DFT results

Calculations on Gd_In in chalcopyrite CuInS₂ (sublattice concentration 1/8) with DFT-r2SCAN yield a net spin moment of the cell of 7 μB and a largest spin moment on one atom of 6.791 μB.

With HISS, we obtain for S_O in FeMoO₄ in #216 (sublattice concentration 1/16) a net spin moment of the cell of 16 μB and a largest spin moment on one atom of 3.502 μB.

Calculations on neutral V_Y (site 2 of 2) in GaN₅Sc₂Y₂ in #160 (30 atoms/cell) with DFT-PBEsol (remark: doubtful) yield a net spin moment of the cell of 0.971 μB.

Calculations on Si substituting for P (site 3 of 3) in Ga2Al4P3As3 in Cm (1 in 6) with DD-r²SCANH (remark: doubtful) yield a net spin moment of the cell of 0.499 μB and a largest spin moment on one atom of 0.059 μB.

With HSE06+D3(BJ), we obtain for Sb_Si in SSiTe in #2 (sublattice concentration 1/12) (remark: doubtful) a net spin moment of the cell of 1 μB.

Calculations on B_Si in MgO₄SiZn in #12 (sublattice concentration 1/4) with WC yield a net spin moment of the cell of 1 μB and a largest spin moment on one atom of 0.276 μB.

Calculations on a neutral C vacancy (3-fold site) in CoC4N2H8O4 in C2/m (38-atom cell) with DFT-r2SCAN yield a net spin moment of the cell of 6 μB and a largest spin moment on one atom of 2.572 μB.

Calculations on Si_P (site 4 of 8) in P₅Tl in #26 (sublattice concentration 1/20) with TASK (remark: doubtful) yield a net spin moment of the cell of 0.331 μB and a largest spin moment on one atom of 0.091 μB.

Calculations on S substituting for I (site 4 of 4) in CsFeI4 in P21/c (1 in 16) with DFT-r2SCAN (remark: not the ground state) yield a net spin moment of the cell of 19 μB and a largest spin moment on one atom of 3.774 μB.

With TM, we obtain for Mn_P (site 2 of 2) in CdP₂ in #33 (sublattice concentration 1/16) a net spin moment of the cell of 4 μB and a largest spin moment on one atom of 3.628 μB.

Calculations on neutral Brᵢ in Br₆CdNa₂Sn in #146 (30 atoms/cell) with DFT-PBEsol (remark: doubtful: the moment doesn't fit the electron count, so bands are partly filled on this k-mesh) yield a net spin moment of the cell of 0.778 μB and a largest spin moment on one atom of 0.175 μB.

Calculations on a neutral Zn vacancy in rock-salt ZnO in Fm-3m (32-atom cell) with WC yield a net spin moment of the cell of 1.985 μB and a largest spin moment on one atom of 0.135 μB.